DFT results

| Formula | Symmetry | Method | Formation energy [eV/atom] |
|---|---|---|---|
| monoclinic Ga2SeS2 | No. 9 | r²SCAN | -0.77 |